DFT results

orthorhombic Hf₃BN₂ (Immm); DFT (PBEsol); bulk modulus B 243 GPa